Computed values

Crystal  System  Method  Electric dipole moment [D]
gaseous Mg(OMe)2  name: dimethoxomagnesium  ωB97M-V without VV10//ωB97X-D3(BJ)  0.00
gaseous W(C2H4)(CO)4  name: tetracarbonyl(ethylene)tungsten  ωB97M-V without VV10//ωB97X-D3(BJ)  3.62
gaseous CuFCl  name: chlorofluorocopper  ωB97M-V without VV10//ωB97X-D3(BJ)  0.13
gaseous RuHCl(CO)3  -  ωB97X-D3(BJ)  3.08